{"compound": "clean Ge(001) 2×1", "system": "reaction C2H4(g) → C2H4* (addition to dangling bonds; one C atom bonds to each site) at the two atoms of one dimer (bare Ge and bare Ge), in-plane supercell area 2.56 nm²", "method": "rev-vdW-DF2//r2SCAN+rVV10", "remark": "not checked against measurements", "adsorption energy before reaction (negative if bound) [eV]": -0.58, "reaction energy (from the separated reactants to the product) [eV]": -1.03}
{"compound": "AlMe3 adsorbed on bare amorphous InGaZnO4", "system": "coverage 0.86 per nm², reacted: split into AlC2H6 (on O and Zn) and CH3 (on In), 1 Al-C bond opened", "method": "rev-vdW-DF2//r2SCAN+rVV10", "remark": "not checked against measurements; one small patch, and a learned potential made the glass; counts from the monomer, though the vapour can be largely dimers; other products may be lower", "reactive adsorption energy from the gas (negative if exothermic) [eV]": -3.37}
{"compound": "amorphous Al2O3 with 7.2 OH/nm²", "system": "band of the antisymmetric C-H stretch of CH3 bonded to Si (6 modes per cell) at the reacting site after the step O-H* + SiMe3(NMe2) → O-SiMe3* + HNMe2, 1.1 nm² per periodic cell", "method": "rev-vdW-DF2", "remark": "not checked against measurements; one small patch, and a learned potential made the glass; the product may have lower forms", "infrared intensity (per cell, field normal to the surface) [km/mol]": 24}
{"compound": "C–I pair (neutral atoms, isolated)", "system": "vs. E_cm, classical scattering on the repulsive part of V(r), lowest state found", "method": "scalar-relativistic PBE0", "remark": "not checked against measurements", "momentum-transfer cross section (at 100 eV) [Å²]": 3.08, "momentum-transfer cross section (at 300 eV) [Å²]": 1.72, "momentum-transfer cross section (at 1000 eV) [Å²]": 0.802, "momentum-transfer cross section (at 3000 eV) [Å²]": 0.345}
{"compound": "amorphous In-Ga-Zn-O (In:Ga:Zn = 2:1:2)", "system": "O atom (bonded to 1 In and 3 Zn; 3.77 Å from the defect) at interstitial H (charge +1; as a hydroxyl; nearest metals Zn at 2.4 Å, Zn at 2.5 Å, In at 2.8 Å, Ga at 3.0 Å and In at 3.1 Å)", "method": "r2SCAN", "remark": "not checked against measurements; a learned potential made the glass; without the cell's charged background, about 0.2 eV higher per unit of positive charge; with the core hole its sign may differ", "initial-state O 1s binding-energy shift (relative to its element's mean in the defect-free film) [eV]": -0.05, "initial-state O 1s binding-energy shift (relative to the same atom without the defect) [eV]": 0.08}
{"compound": "wurtzite GaN", "space_group": "No. 186", "system": "vacancy-F pair (V_{Ga}–F_{N}), charge +2, spin 3/2, about Cs symmetry, nucleus: Ga with 4 N at 1.93 to 1.94 Å, 1.94 Å from the atom with the most spin, mean of 2 alike", "method": "PBEsol on HSE06 geometries", "remark": "a state with opposed spins is lower; the ground state is unsure; the isotropic part lacks core polarization", "isotropic ⁶⁹Ga hyperfine coupling a [MHz]": -29.2, "axial ⁶⁹Ga hyperfine coupling b (A∥ = a + 2b) [MHz]": 1.12}
{"compound": "reaction MnO2Cl(g) + e⁻ → MnO2⁺(g) + Cl(g) + 2e⁻", "method": "B2GP-PLYP-D3(BJ)//ωB97X-D3(BJ)", "remark": "not checked against measurements; the double hybrid and the other functionals disagree; a ground state's spin is unsure; spin-contaminated; an electronic state is unsure", "thermochemical threshold energy at 0 K [eV]": 15.39}
{"compound": "bilayer 3R-MoS2 with stacking sequence AbA-BcB from bottom to top", "system": "+2% in-plane biaxial strain, sites labeled bottom to top, uppercase for anions and lowercase for cations", "method": "HSE06 on r2SCAN+rVV10 geometries", "remark": "not checked against measurements", "splitting of the top two valence bands at K [meV]": 60, "mean electrostatic potential at the upper layer's atoms minus the lower's [mV]": -54.7}